Q: What does DD-PBE0 on HSE06 geometries give for the Zn_Al–Hᵢ complex in 2H-aluminum nitride (charge +1, spin 1/2, about Cs symmetry, nucleus: N with 4 Al at 1.89 to 1.91 Å, 2.98 Å from the atom with the most spin, mean of 2 alike)?
A: The isotropic hyperfine parameter A_iso of ¹⁴N is 1.61 MHz, the dipolar hyperfine coupling T of ¹⁴N (A∥ = A_iso + 2T) is 2.70 MHz, the CQ(¹⁴N) is 0.36 MHz and the site spin magnetisation (Voronoi-cell integration) is 0.048 electrons.

Q: What does r²SCAN on HSE06 geometries give for the Cd_Ga–Gaᵢ complex in hexagonal gallium(III) nitride (charge +1, spin 1/2, about Cs symmetry, nucleus: N with 4 Ga at 1.93 to 1.99 Å, 1.93 Å from the atom with the most spin) (remark: this charge is never the stable one; in a test radical the isotropic part was over 25% off the all-electron value)?
A: The isotropic hyperfine parameter A_iso of ¹⁴N is 29.3 MHz and the dipolar hyperfine coupling T of ¹⁴N (A∥ = A_iso + 2T) is 4.14 MHz.

Q: What does r²SCAN on HSE06 geometries give for the Al_B–Be_B complex in hexagonal boron nitride (at the measured lattice, charge 0, spin 1/2, about C1 symmetry, nucleus: N with 3 B at 1.43 to 1.47 Å, 2.46 Å from the atom with the most spin) (remark: in a test radical the isotropic part was over 25% off the all-electron value)?
A: The isotropic hyperfine parameter A_iso of ¹⁴N is 3.14 MHz and the dipolar hyperfine coupling T of ¹⁴N (A∥ = A_iso + 2T) is 1.59 MHz.

Q: What does PBEsol on HSE06 geometries give for C on Si's site next to Ge on Si's site in beta-Si3N4 (P63/m) (charge +1, spin 1/2, about C1 symmetry, nucleus: N with 2 Si at 1.73 to 1.74 Å and 1 Ge at 1.82 Å, 2.74 Å from the atom with the most spin)?
A: The isotropic hyperfine parameter A_iso of ¹⁴N is 7.24 MHz, the dipolar hyperfine coupling T of ¹⁴N (A∥ = A_iso + 2T) is 6.05 MHz, the CQ(¹⁴N) is -1.87 MHz and the site spin magnetisation (Voronoi-cell integration) is 0.114 electrons.